Simulation summary

With DFT-PBEsol, we obtain for Nb solute atom at the [001] symmetric tilt Σ5 (310) grain boundary in face-centred cubic Rh (area per solute atom of 0.91 nm²) (remark: the same calculation in r2SCAN missed its lab check) an E_seg at the most favorable segregation site, relative to a substitutional site in bulk Rh (negative if bound) of -0.22 eV.